First-principles data

When a sheet of AsTeCl is calculated with PBEsol (remark: doubtful), the ionization potential is 5.39 eV.